At the DFT-r2SCAN level, Rb substituting for Ba (12-fold site) in Ba8Sr6Ir (R-3) (1 in 16) shows a substitution energy E_sub of 0.3 eV. At the N12 level, PtIn2 (Fm-3m) (remark: doubtful: it includes the strain energy of another functional's geometry) shows a ΔE_f of -0.4 eV per atom.